DFT results

regular Si-Si bond with added H and F near the interface of SiO2 on Si(001) (model 3), at a depth of 1.6 Å in the Si from interface 1 / r2SCAN (remark: one site in one model; the defect moves or rebonds away from this site; its depth differs with its charge; not checked against measurements) / binding energy (positive if bound) relative to free H and F atoms, charge +1 before and after: 7.71 eV
polar orthorhombic Hf₀.₂₅Zr₀.₇₅O₂ with Ti substituting for 3.12% of the cations, stress-free, Zr₂₄Hf₇TiO₆₄ SQS supercell, one configuration / LDA / tr(ε^S)/3 (static, relative): 24.7 / εaa(0) at fixed strain, a being the long axis: 21.5 / εb at fixed strain (static): 27.2 / clamped static relative permittivity along the polar axis c: 25.3
atomic oxygen occupying a subsurface interstice of cobalt/silicon-terminated CoSi₂(110), oxygen overlayer of 9.9 atoms/nm² (8 per cell), most loosely bound atom at its most stable interstitial site 2.15–4.3 Å deep, others left adsorbed / rev-vdW-DF2 (remark: this method missed its lab check on pure metals) / E − E(O on surface): 2.34 eV
layered hexagonal (held flat) BeO with Zn on 25% of the cation sites, stress-free, one quasi-random Be36Zn12O48 cell / PBEsol (remark: not checked against measurements) / ΔE relative to wurtzite: 262.0 meV per formula unit
initially clean amorphous HfO₂ in which O is replaced by 2 Cl, 5.0 per square nanometre, recoil ejection of HfCl3 from the surface, HfCl₃ kicked collectively along the outward normal, 1 Hf–O + 2 Hf–Cl bonds to the surface, Hf depth 1.94 Å below the top atom, cell area 1.19 nm², 0 K / HSE06 on r2SCAN geometries (remark: not checked against measurements; a learned potential made the glass) / rigid separation energy of neutral HfCl₃ from the surface (no atoms relaxed): 6.68 eV
a shorted capacitor of polar (Pca21) Hf0.5Zr0.5O2 (001) between Ti-ended TiN(111) electrodes, 8 cation planes thick, ordered alloy, rock-salt TiN strained to fit the film, abrupt single-domain model, polarization counted from cubic fluorite, with Nb in place of the metal of the electrode's first plane at its top interface, at the bottom electrode / LDA on r2SCAN+rVV10 geometries (remark: the same calculation in r2SCAN+rVV10 missed its lab check; includes any change in the interface's bonding) / change in the interfacial barrier EC − EF on ferroelectric switching (P away from minus toward the electrode): 0.48 eV
product complex of the gas-phase protolysis Ru(MeCp)2 + N2H4 → Ru(NH2NH)(MeCp) + MeCpH, singlet; MeCpH: 1-methylcyclopentadiene / r2SCAN-D4//ωB97X-D3(BJ) (remark: not checked against measurements) / enthalpy change from the free reactants at 298 K: 89.6 kJ mol⁻¹
product adduct in the gas-phase ligand-exchange reaction of HfHCl₃ with SiH₄ to give HfH₂Cl₂ and SiH₃Cl, spin singlet / ωB97X-D3(BJ) / entropy relative to the separated reactants at 298 K and 1 bar: -127.2 J/(mol K) / Hirshfeld charge of the first reactant fragment: -0.02 e
amorphous indium gallium zinc oxide with an atomic ratio of In:Ga:Zn = 2:1:3, Zn atom (neighbours O at 1.97, 2.10, 2.12 and 2.14 Å; H at 1.65 Å; nearest metal Zn at 2.67 Å; 1.65 Å from the defect) at an O vacancy holding one H (charge -1; as H on metal; the missing O was bonded to 1 In and 3 Zn; nearest metals In at 1.6 Å, Zn at 2.0 Å, Zn at 2.0 Å, Zn at 2.2 Å and Zn at 3.1 Å) / HSE06 ΔSCF on r2SCAN geometries (remark: not checked against measurements; a learned potential made the glass; it may ionize in a larger cell; metals trap two of the electrons, and in HSE06 such forms are almost never as stable as charge +1; without the cell's charged background, about 0.2 eV higher per unit of positive charge) / Zn 2p BE shift vs. mean Zn BE of the defect-free film: -0.17 eV
near-interface V_Ga for SiO₂ on polar-face GaN, GaN side of interface 2, the N-face (0001̄) of GaN facing SiO₂, 1.2 Å in, 4 N neighbours / TASK (remark: one site in one model; a metastable level in HSE06; the defect moves or rebonds away from this site; the same calculation in HSE06 missed its lab check) / Et − Ev (-1/-2), GaN: 1.31 eV
reaction Ti(N(CH3)2)3(Cp)* → Ti(N(CH3)2)3* + (Cp)* on Si-terminated C54-TiSi2(111) precovered with 13.2 H per nm², 1.82 nm² of surface per periodic cell / rev-vdW-DF2 (remark: the surface itself rearranges; counts from the reactant's rearranged layer; the top may be too high, as its layer is in a higher form than the reactant's; the search may have missed a lower arrangement of the layer; may include a further rebuilding of the surface) / Ti-C bond length in the transition state (breaking bond): 2.88 Å / ν_imag of the transition state (magnitude, slab frozen): 73 cm⁻¹ / net adsorbate charge at the transition state from Bader analysis: 0.20 e / ZPE correction to the forward barrier: -0.04 eV
α-aluminum(III) oxide (R3̄c, rhombohedral), Ge_{Al}-La_{Al}, charge 0, spin 1/2, about C1 symmetry, nucleus: O with 3 Al at 1.82 to 1.97 Å and 1 Ge at 1.96 Å, 1.96 Å from the atom with the most spin / HSE06 (remark: this charge is never the stable one) / isotropic ¹⁷O hyperfine constant A_iso: -114 MHz / uniaxial hyperfine constant b of the oxygen-17 nucleus (A∥ = a + 2b): -18.9 MHz / ¹⁷O quadrupolar coupling constant CQ: 2.57 MHz / η: 0.66 / site spin magnetisation (Voronoi-cell integration): 0.113 electrons / s contribution to the site's PAW-sphere spin magnetisation: 0.013 electrons